We ran HSE06 hybrid DFT on rhombohedral YGaO₃ in R3c and found that its calculated E_gap is 5.68 eV.
When monoclinic iodine chloride (ICl) in P2₁/c is calculated with strained cells' stresses (r²SCAN+rVV10), the P-wave modulus (AMSET input) is 19 GPa.
When cubic TaCoSb in F4̄3m is calculated with r2SCAN meta-GGA, the magnetic moment per atom is 0.00 μ_B/atom.
When orthorhombic NaZnScSe₃ in Pnma is calculated with r²SCAN+rVV10, the static k value is 17.5.
We ran HSE06+D3 on orthorhombic Zn₄Se₂I₃Br in Pmm2 and found that its calculated E_gap is 2.96 eV.
When Cs2Cd3PbBi4 in P-4m2 is calculated with r2SCAN meta-GGA, the density ρ is 7.46 g/cm3, the energy above the convex hull of competing phases is 18 meV atom⁻¹, the cohesive energy of the solid is 1.93 eV per atom and the density of states at the Fermi energy is 0.24 per eV per atom.
We ran isotropic Eliashberg theory in PBEsol on orthorhombic LuScS₂ in Pmmn and found that its Tc (isotropic Migdal–Eliashberg) is 5.4 K.
We ran r2SCAN meta-GGA on ABW-type RbAlSiO₄ and found that its electronic dielectric constant is 2.39, its lowest zone-centre optical mode frequency is 29 1/cm, its highest phonon frequency at Γ with the non-analytical term correction is 1170 1/cm and its mean polar phonon frequency is 79 1/cm.
When hexagonal Y₂BiSc₃O₉ in P6₃cm is calculated with r2SCAN meta-GGA, the density ρ is 5.38 g/cm3, the energy above the convex hull of competing phases is 57 meV atom⁻¹ and the cohesive energy of the solid is 6.60 eV per atom.
When orthorhombic Ni₂CrO₃ in Immm is calculated with r²SCAN+U, the density ρ is 6.29 g/cm3 and the energy above the convex hull of competing phases is 257 meV atom⁻¹.
We ran r2SCAN meta-GGA on rhombohedral Tl₂Ge₂Se₃ in R3̄m and found that its density ρ is 7.03 g/cm3, its energy above the convex hull of competing phases is 132 meV atom⁻¹, its cohesive energy of the solid is 3.04 eV per atom and its density of states at the Fermi energy is 0.01 per eV per atom.
When orthorhombic calcium azide (Ca(N₃)₂) in Fddd is calculated with r2SCAN meta-GGA, the electronic dielectric constant is 3.01, the frequency of the lowest-lying optical mode is 63 1/cm, the highest phonon frequency at Γ with the non-analytical term correction is 2258 1/cm and the reciprocal effective permittivity for polarons (1/ε∞ − 1/ε0) is 0.192.
When orthorhombic lithium aluminum chloride (LiAlCl₄) in Pmn2₁ is calculated with r2SCAN meta-GGA, the density ρ is 1.86 g/cm3, the energy above the convex hull of competing phases is -29 meV atom⁻¹ and the cohesive energy of the solid is 3.63 eV per atom.
We ran HSE06 hybrid DFT on HgF2·2H2O in C2/m and found that its calculated E_gap is 4.33 eV.
When tetragonal BaZnAl₂Si in I4mm is calculated with r2SCAN meta-GGA, the magnetic moment per atom is 0.00 μ_B/atom.
When cubic Tl₃NbS₄ in I4̄3m is calculated with r²SCAN+rVV10, the mh* along the heaviest direction is 0.95 m0, the energy separation between the highest and second-highest valence bands at the VBM k-point is 0.51 eV, the minimum interband spacing to the next-higher band over near-edge electron states is 0.06 eV, the minimum splitting between the top two valence bands near the VBM is 0.27 eV, the magnitude of the exchange splitting of the conduction band edge is 0.00 eV and the energy separation between the VBM and the opposite-spin valence band edge is 0.00 eV.
We ran r²SCAN+rVV10 on tetragonal Ga₂TeSe₂ in I4₁md and found that its magnetic moment per atom is 0.00 μ_B/atom.
We ran r2SCAN meta-GGA on trigonal ZrGe₂O₆ in P3̄1m (remark: without LO-TO splitting) and found that its ω_max(Γ) is 768 1/cm.
When Cs3PO4 in Imm2 is calculated with DFT (PBEsol), the magnetic moment per atom is 0.00 μ_B/atom.
When orthorhombic Li₂Si₅O₁₁ in Aem2 is calculated with r²SCAN+rVV10 (remark: without LO-TO splitting), the ω_max(Γ) is 1257 1/cm.
We ran r²SCAN+rVV10 on orthorhombic NaInSiO₄ in Pnma and found that its cell volume per atom is 11.9 Å^3/atom.
When tetragonal Y₂Sc₄TlPbC₂ in I4/mmm is calculated with isotropic Eliashberg theory in r²SCAN, the isotropic Eliashberg Tc (r2SCAN) is 0.0 K.
We ran anisotropic Eliashberg theory in PBEsol on TiAl3-type Pd3Tl in I4/mmm and found that its anisotropic Eliashberg Tc is 0.0 K.
We ran a calculation of effective masses (r²SCAN on HSE06's structure, without spin-orbit coupling) on rhombohedral AlSn₂TaO₆ in R3m and found that its r²SCAN mean hole effective mass mh* is 0.70 m0, its electron density-of-states effective mass is 0.68 m0, its lightest principal electron mass is 0.70 m0, its m*e along the heaviest axis is 0.71 m0, its CB to CB+1 separation ΔE at the CBM k-point is 1.13 eV and its hole density-of-states effective mass is 2.55 m0.